DFT results

When a Ga atom (bonded to 4 O at 1.82 to 1.86 Å) in amorphous ternary oxide containing indium and gallium in a mole ratio of 1 to 2 (melt-quench model no. 5, without defects) is calculated with r2SCAN meta-GGA (remark: such values missed their lab check; a learned potential made the glass), the ⁷¹Ga QCC (C_Q) is -15.2 MHz and the EFG asymmetry parameter η is 0.82. We ran r2SCAN meta-GGA on a Ga atom (bonded to 5 O; 3.62 Å from the defect) at interstitial H (charge -1; as H on metal; nearest metals Ga at 1.7 Å, Ga at 1.8 Å, Ga at 2.6 Å, Ga at 2.9 Å and Ga at 3.2 Å) in amorphous Ga2O3 (remark: such values missed their lab check; a learned potential made the glass; usually not the lowest form at this charge) and found that its ⁷¹Ga QCC (C_Q) is 19.8 MHz and its EFG asymmetry parameter η is 0.63. We ran LAK on r2SCAN geometries on a Ga atom (bonded to 4 O; 3.38 Å from the defect) at an O vacancy with one H 2.5 Å away (charge +1; as H on metal; the missing O was bonded to 3 Ga; the metals nearest to the vacant site are Ga at 1.8 Å, Ga at 2.2 Å, Ga at 2.3 Å, Zn at 2.8 Å and Ga at 3.1 Å) in amorphous In-Ga-Zn oxide (In:Ga:Zn = 1:4:1) (remark: such values missed their lab check; a learned potential made the glass) and found that its ⁷¹Ga QCC (C_Q) is -13.5 MHz. When a Ga atom (bonded to 4 O; to 5 O without the defect; 2.16 Å from the defect) at an O vacancy (charge 0; the missing O was bonded to 2 In and 1 Ga; nearest metals In at 1.5 Å, In at 1.8 Å, Ga at 2.2 Å, In at 3.6 Å and Ga at 3.7 Å) in amorphous In-Ga-Zn oxide (In:Ga:Zn = 3:2:1) is calculated with LAK on r2SCAN geometries (remark: such values missed their lab check; a learned potential made the glass; the structure isn't a minimum in HSE06), the ⁷¹Ga QCC (C_Q) is 18.9 MHz. When a Ga atom (bonded to 5 O; 2.74 Å from the defect) at interstitial H (charge +1; as a hydroxyl; nearest metals Ga at 2.5 Å, In at 2.6 Å, Ga at 2.6 Å, Ga at 2.7 Å and In at 2.8 Å) in amorphous ternary oxide containing indium and gallium in a mole ratio of 1 to 5 is calculated with LAK on r2SCAN geometries (remark: such values missed their lab check; a learned potential made the glass), the ⁷¹Ga QCC (C_Q) is 9.5 MHz. When a Ga atom (bonded to 4 O; 3.92 Å from the defect) at interstitial H (charge +1; as a hydroxyl; nearest metals Ga at 2.3 Å, Ga at 2.4 Å, Ga at 2.6 Å, Ga at 3.3 Å and Ga at 3.3 Å) in amorphous ternary oxide containing gallium and zinc in a mole ratio of 2 to 1 is calculated with HSE06 on r2SCAN geometries (remark: such values missed their lab check; a learned potential made the glass), the ⁷¹Ga QCC (C_Q) is 19.5 MHz. We ran LAK on r2SCAN geometries on a Ga atom (bonded to 5 O; 3.33 Å from the defect) at interstitial H (charge -1; as H on metal; nearest metals In at 1.8 Å, In at 2.2 Å, In at 2.5 Å, Ga at 3.0 Å and Ga at 3.2 Å) in amorphous ternary oxide containing indium and gallium in a mole ratio of 1 to 1 (remark: such values missed their lab check; a learned potential made the glass; usually not the lowest form at this charge) and found that its ⁷¹Ga QCC (C_Q) is 10.3 MHz. We ran HSE06 on r2SCAN geometries on a Ga atom (bonded to 4 O at 1.84 to 1.87 Å) in amorphous In-Ga-Zn oxide (In:Ga:Zn = 2:3:1) (defect-free, quenched sample 3) (remark: such values missed their lab check; a learned potential made the glass) and found that its ⁷¹Ga QCC (C_Q) is -14.0 MHz. When a Ga atom (bonded to 4 O; 3.61 Å from the defect) at interstitial H (charge +1; as a hydroxyl; nearest metals Ga at 2.4 Å, Zn at 2.6 Å, Ga at 2.6 Å, Zn at 3.1 Å and Ga at 3.1 Å) in amorphous ternary oxide containing gallium and zinc in a mole ratio of 5 to 1 is calculated with r2SCAN meta-GGA (remark: such values missed their lab check; a learned potential made the glass; includes a lasting rearrangement of the glass), the ⁷¹Ga QCC (C_Q) is 12.9 MHz and the EFG asymmetry parameter η is 0.16. We ran r2SCAN meta-GGA on a Ga atom (bonded to 4 O; 3.74 Å from the defect) at an O vacancy holding one H (charge -1; as H on metal; the missing O was bonded to 1 Ga and 2 Zn; nearest metals Zn at 1.6 Å, Ga at 1.6 Å, Zn at 2.6 Å, Zn at 2.7 Å and Zn at 3.4 Å) in a-In–Ga–Zn–O with cation ratio In:Ga:Zn = 2:1:1 (remark: such values missed their lab check; a learned potential made the glass; it may ionize in a larger cell; metals trap two of the electrons, and in HSE06 such forms are almost never as stable as charge +1) and found that its ⁷¹Ga QCC (C_Q) is -9.0 MHz and its EFG asymmetry parameter η is 0.46. When a Ga atom (neighbours O at 1.79, 1.86 and 1.90 Å; H at 1.59 Å; nearest metal Zn at 3.00 Å; 1.59 Å from the defect) at an O vacancy holding one H (charge -1; as H on metal; the missing O was bonded to 1 Ga and 3 Zn; nearest metals Ga at 1.7 Å, Zn at 1.8 Å, Zn at 2.3 Å, Zn at 2.6 Å and Zn at 3.1 Å) in amorphous ternary oxide containing gallium and zinc in a mole ratio of 1 to 5 is calculated with r2SCAN meta-GGA (remark: such values missed their lab check; a learned potential made the glass; it may ionize in a larger cell; metals trap two of the electrons, and in HSE06 such forms are almost never as stable as charge +1), the ⁷¹Ga QCC (C_Q) is -20.0 MHz and the EFG asymmetry parameter η is 0.61. We ran r2SCAN meta-GGA on a Ga atom (bonded to 4 O; 3.46 Å from the defect) at an O vacancy holding one H (charge +1; as H on metal; the missing O was bonded to 1 Ga and 3 Zn; nearest metals Zn at 1.7 Å, Zn at 2.0 Å, Ga at 2.1 Å, Zn at 2.9 Å and Ga at 3.4 Å) in amorphous ternary oxide containing gallium and zinc in a mole ratio of 1 to 1 (remark: such values missed their lab check; a learned potential made the glass; the sign means little, as η is near 1) and found that its ⁷¹Ga QCC (C_Q) is -8.4 MHz and its EFG asymmetry parameter η is 0.96.